Q: What does HSE06 give for a (100) film of SrMgAg (about 8 Å thick (on the ordered crystal's own axes)) (remark: doubtful)?
A: The density of states within about 0.2 eV of the Fermi level is 0.415 states/eV per atom.

Task: estimate the optB88-vdW result for the (110) Ca3Sr4 surface (I4/mmm) (9.7 Å thin film).
Answer: density of states within about 0.2 eV of the Fermi level 1.464 states/eV per atom

Q: What does LDA give for Ti2InN (R3m)?
A: The density of states within about 0.2 eV of the Fermi level is 0.571 states/eV per atom and the mean Fermi velocity is 2.663 10⁵ m/s.

Q: What does optB88-vdW give for a (10-10) surface slab of Ca2RhZn3 (about 9 Å thick, orientation given in the ordered crystal's axes, with barium in place of the outermost calcium)?
A: The density of states within about 0.2 eV of the Fermi level is 0.600 states/eV per atom.

Q: What does r2SCAN give for the (11-20) AuSnU surface (P6_3/mmc) (10.0 Å thin film)?
A: The density of states within about 0.2 eV of the Fermi level is 0.781 states/eV per atom, the spin polarisation near the Fermi level is 51.08 % and the largest spin moment on one atom is 2.743 μB.

Q: What does PBEsol give for NbRu5Ti4 (P4/mmm)?
A: The density of states within about 0.2 eV of the Fermi level is 0.398 states/eV per atom, the shear modulus (Hill average) is 107.9 GPa, the Young's modulus (Hill average) is 281.4 GPa, the elastic constant C11 is 421.4 GPa, the elastic constant C12 is 136.9 GPa and the elastic constant C13 is 157.5 GPa.

Q: What does SCAN+rVV10 give for Mg3Pd (P63/mmc)?
A: The density of states within about 0.2 eV of the Fermi level is 0.433 states/eV per atom.

Task: estimate the r2SCAN result for the (100) surface of SrNiSi3 (I4mm) (10.4 Å film).
Answer: density of states within about 0.2 eV of the Fermi level 0.400 states/eV per atom

Q: What does HSE06 give for NiPtRhW (I-4m2)?
A: The density of states within about 0.2 eV of the Fermi level is 0.380 states/eV per atom and the mean Fermi velocity is 6.166 10⁵ m/s.

Task: estimate the r2SCAN result for the (100) AlPt5Zn2 surface (Pbam) (13.5 Å thin film).
Answer: density of states within about 0.2 eV of the Fermi level 0.444 states/eV per atom

Task: estimate the r2SCAN result for the (111) InTi3 surface (Pm-3m) (7.1 Å thin film).
Answer: density of states within about 0.2 eV of the Fermi level 1.853 states/eV per atom

Q: What does PBEsol give for the (0001) CoRu3 surface (P6_3/mmc) (6.2 Å thin film)?
A: The density of states within about 0.2 eV of the Fermi level is 1.208 states/eV per atom.

Q: What does r2SCAN give for the (100) BaGa2IrPt surface (P4/nmm) (8.7 Å thin film)?
A: The density of states within about 0.2 eV of the Fermi level is 0.423 states/eV per atom.

Q: What does r2SCAN+SOC give for the (100) GaMg2PtSr surface (I4mm) (4.4 Å thin film) (remark: doubtful)?
A: The density of states within about 0.2 eV of the Fermi level is 0.487 states/eV per atom.

Q: What does HSEsol give for the (111) surface of Nb (Fd-3m) (6.6 Å film)?
A: The density of states within about 0.2 eV of the Fermi level is 0.613 states/eV per atom.

Q: What does PBEsol give for the (001) Nb2Ru surface (I4/mmm) (14.4 Å thin film)?
A: The density of states within about 0.2 eV of the Fermi level is 1.409 states/eV per atom.

Q: What does rMGGAC give for a (0001) surface slab of AsGa2P (approximately 13 Å thick, with In on the outermost Ga sites) (remark: doubtful: the run may have ended in a false, metastable or unconverged electronic or spin state)?
A: The density of states within about 0.2 eV of the Fermi level is 0.555 states/eV per atom.

Q: What does WC give for a (010) surface slab of AgPtY (about 14 Å thick, orientation given in the ordered crystal's axes, with lutetium in place of the outermost yttrium)?
A: The density of states within about 0.2 eV of the Fermi level is 0.417 states/eV per atom.

Task: estimate the PBEsol result for the (110) surface of Hf2MoRu (P4/mmm) (6.8 Å film).
Answer: density of states within about 0.2 eV of the Fermi level 1.423 states/eV per atom

Task: estimate the mBEEF result for CuGe (P6_3/mmc).
Answer: density of states within about 0.2 eV of the Fermi level 0.331 states/eV per atom and mean Fermi velocity 11.28 10⁵ m/s

Q: What does PBEsol give for the (010) B2CaRh2 surface (Fddd) (4.6 Å thin film)?
A: The density of states within about 0.2 eV of the Fermi level is 0.435 states/eV per atom.

Task: estimate the LDA result for a (110) surface slab of CrIr4 (~8 Å thick ({210} of the parent cubic lattice), outermost Ir replaced by Au).
Answer: density of states within about 0.2 eV of the Fermi level 1.266 states/eV per atom, spin polarisation near the Fermi level 1.96 % and largest spin moment on one atom 0.862 μB

Task: estimate the r2SCAN result for the (11-20) AgCo2Cu surface (R3m) (6.5 Å thin film).
Answer: density of states within about 0.2 eV of the Fermi level 0.556 states/eV per atom, spin polarisation near the Fermi level -50.25 % and largest spin moment on one atom 2.113 μB

Q: What does vdW-DF2 give for a (110) film of CeC2 (about 10 Å thick, with Sr for the outermost Ce)?
A: The density of states within about 0.2 eV of the Fermi level is 1.041 states/eV per atom, the spin polarisation near the Fermi level is 49.09 % and the largest spin moment on one atom is 0.440 μB.

Task: estimate the r2SCAN result for the (110) Al2MoW surface (P4mm) (9.1 Å thin film).
Answer: density of states within about 0.2 eV of the Fermi level 0.448 states/eV per atom

Task: estimate the PBEsol result for the (10-10) Al3Cu2NiY3 surface (P-62m) (18.0 Å thin film).
Answer: density of states within about 0.2 eV of the Fermi level 0.851 states/eV per atom

Task: estimate the r2SCAN+SOC result for BaAg2GaGe (P4/nmm) (remark: doubtful).
Answer: density of states within about 0.2 eV of the Fermi level 0.470 states/eV per atom

Task: estimate the PBEsol result for the (010) Ag5SeTe2 surface (C2/c) (13.4 Å thin film).
Answer: density of states within about 0.2 eV of the Fermi level 0.432 states/eV per atom

Task: estimate the r2SCAN result for the (101) Te4Zr5 surface (I4/m) (10.8 Å thin film).
Answer: density of states within about 0.2 eV of the Fermi level 0.719 states/eV per atom

Q: What does rev-vdW-DF2 give for Rh2YZn2 (P4/mbm)?
A: The density of states within about 0.2 eV of the Fermi level is 0.327 states/eV per atom.

Task: estimate the HSE06 result for the (11-20) surface of Ti3VC2Sb2 (P3m1) (4.8 Å film).
Answer: density of states within about 0.2 eV of the Fermi level 0.335 states/eV per atom

Task: estimate the r2SCAN+D3(BJ) result for the (0001) Au2Zn3 surface (P-3m1) (10.6 Å thin film) (remark: doubtful).
Answer: density of states within about 0.2 eV of the Fermi level 0.291 states/eV per atom